Calculated properties

According to one-shot HSE06 on r²SCAN+rVV10 orbitals and geometries, an unsupported (001) nanosheet comprising 6 cationic layers of m-HfO2 (P21/c) (2×1 cell, bare, doped with 1 Ti for Hf per 53 Å² cell, dopants in the outermost cation layer) (remark: the same calculation in r2SCAN+rVV10 missed its lab check) has a segregation energy ΔE_seg with respect to the slab's middle layers (negative values favour segregation) of -0.564 eV per Ti.
According to LDA on r²SCAN+rVV10 geometries, a slab model of the orthorhombic Pca21 ZrO2 (001) surface (free-standing, 6 cation layers) (polar axis [001], (1×2) slab, 2 OH⁻/H⁺ adsorbed on the positive/negative faces and 1 Zr-site Ti per 53 Å² cell, dopants in the first cation layer of the negatively polarized face) (remark: the same calculation in r2SCAN+rVV10 missed its lab check) has a segregation energy ΔE_seg with respect to the slab's middle layers (negative values favour segregation) of -0.594 eV per Ti.